Calculated properties

hexagonal boron nitride, -2.4% uniaxial strain along [11-20] / rev-vdW-DF2 / softest optical mode frequency at q = 0 (negative if unstable) 27.38 cm^-1
half-Heusler NbCoSb / DFT (r2SCAN) / softest optical mode frequency at q = 0 (negative if unstable) 194.1 cm^-1
InGaPAs (P3m1), -2% uniaxial strain along [0001] / DFT-PBE / softest optical mode frequency at q = 0 (negative if unstable) 50.84 cm^-1
SiGe (P3m1), at 1 GPa / DFT-PBE / softest optical mode frequency at q = 0 (negative if unstable) 54.66 cm^-1